Computed values

According to r2SCAN+rVV10, (CNCl)2(C2Cl4) [P-1, #2] has a density of 1.79 g/cm³, an energy above competing phases of 310 meV/atom and a cohesive energy of 3.92 eV/atom.
According to r2SCAN meta-GGA, NaCdBi [P-62m, #189] has a density of 6.76 g/cm³, a cohesive energy of 1.78 eV/atom and a states at Fermi level of 0.23 per eV per atom.
In experiments on ScTe (hexagonal, P63/mmc), the density is 5.65 g/cm³ (298 K). According to r2SCAN+rVV10, scandium monotelluride (ScTe) [Fm-3m, #225] has a density of 5.70 g/cm³, a cohesive energy of 4.65 eV/atom and a states at Fermi level of 0.726 per eV per atom.
According to r2SCAN meta-GGA, Ca(O2)2 [I4/mcm] has a density of 2.69 g/cm³ and a cohesive energy of 3.89 eV/atom.
According to r2SCAN+U, Mg4NiO5 [R-3m, #166] has a density of 4.23 g/cm³ and an energy above competing phases of 10 meV/atom.
At the r2SCAN meta-GGA level, Ba2Ag9Al6Ge2 [R-3m, #166] shows a density of 6.85 g/cm³, an energy above competing phases of 104 meV/atom, a cohesive energy of 3.27 eV/atom and a states at Fermi level of 0.31 per eV per atom.
At the r2SCAN meta-GGA level, MnNi [Pnma, #62] shows a density of 7.92 g/cm³, an energy above competing phases of 88 meV/atom, a cohesive energy of 4.14 eV/atom and a states at Fermi level of 0.41 per eV per atom.
At the r2SCAN meta-GGA level, NiZr2S4 [C2/m, #12] shows a density of 4.75 g/cm³, an energy above competing phases of 86 meV/atom, a cohesive energy of 5.46 eV/atom and a states at Fermi level of 0.27 per eV per atom.
According to DFT (PBE), LiMn2VS4 [I-42m, #121] has a density of 3.01 g/cm³, an energy above competing phases of 109 meV/atom and a cohesive energy of 4.17 eV/atom.
At the r2SCAN+rVV10 level, VNBr2 [Pmmn, #59] shows a density of 3.50 g/cm³, an energy above competing phases of 30 meV/atom and a cohesive energy of 4.17 eV/atom.
According to r2SCAN meta-GGA, K2HgSnTe4 [I-42m, #121] has a density of 5.36 g/cm³ and an energy above competing phases of -15 meV/atom.
At the DFT (PBEsol) level, TlMo3Se3 [P6_3/m, #176] shows a density of 7.91 g/cm³.